| compound | symmetry | system | method | DOS within ~0.4 eV of E_F [states/eV per atom] |
|---|---|---|---|---|
| CsCl-type PdAl | - | Si at the Pd position, 1/16 substitution | optB86b-vdW | 0.299 |
| Ni2Ge | P63/mmc | Bi substituting for Ge, 1 in 12 | DFT (LDA) | 0.592 |